Simulation summary

PBEsol gives tetragonal Ru2NbTi (P4/mmm) a formation energy of -0.47 eV per atom.

r2SCAN predicts that triclinic RuCo3B5 (P-1) has a formation energy of -0.14 eV per atom.

r2SCAN0 predicts that cubic LuHoF6 (Fm-3m) has a formation energy of -4.49 eV per atom.

r2SCAN predicts that hexagonal VRaO3 (P63/mmc) has a formation energy of -2.88 eV per atom.